Simulation summary

With r2SCAN+rVV10, we obtain for tricarbonyl(cycloheptatriene)molybdenum adsorbed on a full inhibitor layer of acetylacetone (enol) (bound by Hacac → C5H7O2* + ½ H2; 3.4 per nm²) on bare TiN(100) (1.78 nm² cell) (remark: its electronic state is in doubt) a closest H···H contact between the adsorbed molecule and the inhibitor layer of 2.12 angstrom, a height of the precursor Mo atom above the topmost heavy atom of the undisturbed layer of 3.6 angstrom and a net Bader charge of the adsorbed molecule of -0.16 e.